{"compound": "diamond cubic Si", "space_group": "Fd-3m", "system": "interstitial vanadium (V, which isn't a vacancy), charge 0, spin 5/2, about Td symmetry, nucleus: Si with 4 Si at 2.31 to 2.35 Å, 4.8 Å from the atom with the most spin, mean of 4 alike", "method": "PBEsol on HSE06 geometries", "remark": "the ground state is unsure; the isotropic part lacks core polarization", "isotropic ²⁹Si hyperfine coupling a [MHz]": -3.48, "axial ²⁹Si hyperfine coupling b (A∥ = a + 2b) [MHz]": -0.29}